DFT results

InGa4AsP4 (Imm2) by HSE06 => calculated energy gap 1.74 eV